LaFeGe$_2$ in P-1, #2 was studied in r2SCAN meta-GGA, where its d ln μ/d ln V of the magnetic moment μ equals 1.01 and its B equals 84.4 GPa.